## SrAg2GeSe2S2 [C2]
DFT-r2SCAN results
r.m.s. amplitude of vibration of sulfur parallel to the a axis at 298 K: 0.108 Å
root-mean-square displacement of sulfur atoms along b at 298 K: 0.113 Å
rms thermal displacement of S atoms parallel to c at 298 K: 0.124 Å

## Ba4Sb6O19 [I23, No. 197], Ba self-interstitial, under the most favorable growth conditions for the defect
r2SCAN with HSE06 band edges results
remark: further charges may be stable
defect formation energy at the valence band maximum (q = +2): -2.55 eV

## Cd4OS3 [Pmn21, No. 31], vanadium atom occupying a Cd lattice site, Wyckoff position 2a (0, 0.82, 0.45)
r2SCAN with HSE06 band edges results
remark: further charges may be stable
(+3/+2) triple donor level above the valence band: 0.36 eV
(+2/+1) double donor level above the valence band: 0.81 eV

## rhombohedral Ba3As2O8(0001)/rhombohedral Bi2Te3(0001) stack
r2SCAN+rVV10 with HSE06 band edges results
valence band offset of Ba3As2O8 with respect to Bi2Te3: -0.92 eV
conduction band offset of Ba3As2O8 with respect to Bi2Te3: 5.26 eV